First-principles data

r²SCAN+rVV10 with HSE06 band edges run on cubic DyH2(110) deposited on cubic YNiBi(110) (remark: this method failed a lab check: a barrier's change between two metals on one substrate; 4f levels left out) finished: Schottky barrier to the conduction band = 0.09 eV, Schottky barrier to the valence band = 0.13 eV
r²SCAN with HSE06 band edges run on Zr5Si3 on InGaP2(001) (remark: this method failed a lab check: a barrier's change between two contacts on one III–V crystal; this method failed a lab check: a barrier's change between two nitrides or other such compounds on Si or Ge) finished: Schottky barrier to the conduction band = 0.79 eV, Schottky barrier to the valence band = 0.94 eV
r²SCAN with HSE06 band edges run on TaGe2 on ZnO(10-10) (remark: this method failed its lab check) finished: Schottky barrier to the conduction band = -0.03 eV, Schottky barrier to the valence band = 2.53 eV
r²SCAN with hybrid band edges run on amorphous Ta0.9Zn0.1O2.35 on 4H-SiC (remark: a learned potential made the glass; this method failed a lab check: barrier for electrons) finished: conduction-band offset ΔE_c (Ta0.9Zn0.1O2.35 minus 4H-SiC) = 0.257 eV